According to r2SCAN with HSE06 band edges, a nitrogen atom occupying an oxygen lattice site (NO) in NaSn$_{2}$(PO$_{4}$)$_{3}$ (R$\bar{3}$c) (36f site at (0.02, 0.21, 0.19), most favorable growth conditions for the defect) has a formation energy at the VBM for charge state +1 of 1.64 eV, a formation energy at the VBM for charge state 0 of 2.78 eV and a formation energy at the VBM for charge state -1 of 5.49 eV.

According to r2SCAN with HSE06 band edges, Mg on In's site in InGa7O12 (P-1) (remark: further charges may be stable) has a ZPL (e⁻ capture at q = 0) of 2.57 eV, a relaxation energy for electron capture in charge state 0 of 1.12 eV, an average phonon energy ⟨ħω⟩ for electron trapping at a defect of charge 0 of 56 meV, a lower bound on the Huang–Rhys factor S for electron capture in charge state 0 of 20.1, a classical electron capture barrier for charge state 0 of 0.47 eV and a peak emission energy E$_{em}$ for electron capture at charge 0 (if radiative) of 1.45 eV.